When an atomic Cl adsorbate on the (110)-oriented surface of cubic RuAl in Pm-3m, No. 221 (unreconstructed, with the step along [1-11], on the vicinal (5 4 -1) surface with terraces 10.9 Å wide, one Cl per 10.3 Å of step, with Cl at the step, bonded to 1 Ru of the step's foot, 1 Ru of the terrace and 1 Ru of the step's edge) is calculated with RPBE on rescaled PBEsol geometries (remark: not checked against measurements), the ΔE vs. lowest-energy terrace site is 0.03 eV. When Ag on Ga's site in β-Ga2O3 in C2/m (charge -1, spin 1/2, on the Ga site with 6 O at a mean 2.00 Å, about C1 symmetry, nucleus: Ga with 6 O at 1.95 to 2.10 Å, 3.14 Å from the atom with the most spin) is calculated with DD-PBE0 on HSE06 geometries (remark: the isotropic part lacks core polarization), the isotropic hyperfine parameter a(⁶⁹Ga) is -19.7 MHz and the b(⁶⁹Ga) (axial hf term, A∥ = a + 2b) is -0.20 MHz.